Computed values

rhombohedral AuPt in R-3m; r2SCAN+rVV10; shear modulus of elasticity: 51 GPa; modulus of elasticity in tension: 143 GPa